DFT (LDA) predicts that ordered Cs₀.₅Rb₀.₅Mg₀.₅Cd₀.₅P (#25) (remark: doubtful: it includes the strain energy of another functional's geometry) has an enthalpy of mixing ΔH_mix from the P4mm end members CsRbMg₂P₂ and CsRbCd₂P₂ of -12.39 meV per atom.